DFT results

According to r2SCAN, MnRhZn (I4mm) has a total magnetic moment per atom of 0.00 μ_B/atom. At the r²SCAN+U level, NaVF6 (R-3) shows an average voltage vs. Li down to 1.5 V of 2.86 V, a gravimetric Li capacity (1.5 V lower cut-off) of 713 mAh/g and a volume change on Li uptake down to 1.5 V of 3 %. According to PBEsol+DMFT at 600 K with U = 3.7 eV and J = 0.76 eV, molybdenum(III) chloride (P6_3/mcm) (u: 3.7, j: 0.76, double counting: following, kelvin: 600) has a percentage of magnetic-ion-derived states at the poorer edge of the DMFT gap E_g, reported as 0 if E_g is zero or set by a wide band of 81 %. At the r2SCAN level, Mg7TaN2 (P-6m2) shows a D_calc of 3.68 g/cm^3, a formation energy with respect to competing phases of 61 meV per atom and an electronic density of states at the Fermi level N(E_F) of 0.33 per eV per atom. According to r2SCAN, Cs2Mn3Se4 (Ibam) has a calculated energy gap of 2.35 eV. At the r2SCAN level, MnVSe2 (P4/mmm) shows a mean atomic volume of 19.4 Å³ per atom. According to r2SCAN, Ti3SnB4 (Pmmm) (no spin) has a D_calc of 5.21 g/cm^3, an atomisation energy per atom of 5.99 eV atom⁻¹ and an electronic density of states at the Fermi level N(E_F) of 0.31 per eV per atom. According to HSEsol, BaTeO2 (C2/m) has a total magnetic moment per atom of 0.00 μ_B/atom.